Computed values

Crystal, Symmetry, Functional, Remark, Energy of mixing from Hf3Zr3GeSi2 and Nb3Zr3GeSi2 in the P-62m structure [meV/atom]
orthorhombic Ge1 Hf2 Nb1 Si2 Zr3, "Amm2, No. 38", PET-MAD-S 1.6 (machine-learned potential), doubtful: the cell and its end members may not have kept one structure, 0.104